First-principles data

| Compound | Symmetry | Case | Functional | Remark | Defect formation energy [eV] |
|---|---|---|---|---|---|
| Ba₂SnBi₂ | #127 | neutral Sn monovacancy, 30-site supercell, all Δμ = 0 relative to the elemental phases | DFT-PBEsol | - | 0.59 |
| YPd₉In₂ | #123 | neutral Pd-on-In antisite defect, 24-site supercell, all Δμ = 0 relative to the elemental phases | DFT-PBEsol | - | 2.02 |
| InAl₅P₃As₃ | #156 | neutral P-on-As antisite defect (site 1 of 3), 36-site supercell, all Δμ = 0 relative to the elemental phases | BEEF-vdW | doubtful: it includes the strain energy of another functional's geometry | -0.38 |
| BaLaTe₂ | #160 | neutral Ba monovacancy, 28-site supercell, all Δμ = 0 relative to the elemental phases | DFT (r2SCAN) | - | 1.67 |